Computed values

PBEsol ΔSCF on r²SCAN+rVV10 geometries run on clean Mo(110), surface Mo atom (bonded to 10 Mo, and to Mo of the adsorbate; 0.1 Å below the adsorbate-free surface's top heavy atom; one of 2 alike) beside the adsorbed product of the step MoCl3* → MoCl2* + Cl* (earlier: MoCl5 dissociates at its bond to Cl, then the fragment gives Cl to the face), adsorption density 0.89 nm⁻² (remark: its lab check passed, but had no case like this; the product may have lower forms) finished: binding energy Eb of the molybdenum 3d5/2 level with respect to the Fermi energy after calibration to one experimental line = 227.44 eV, Mo 3d5/2 binding energy shift relative to the substrate peak = -0.45 eV